Calculations on CrCo₇As₁₆O₄₈ [C2/m, no. 12] with r2SCAN+U yield a net spin moment of 0.01 μ_B/atom.
Calculations on Sr₆RbN₁₂ [I4/mmm, no. 139] with r2SCAN+rVV10 yield a net spin moment of 0.00 μ_B/atom.
With r2SCAN meta-GGA, we obtain for Zr₃Ge [P4₂/n, no. 86] a net spin moment of 0.00 μ_B/atom.
With r2SCAN meta-GGA, we obtain for ZrIn2 [I41/amd] a net spin moment of 0.00 μ_B/atom.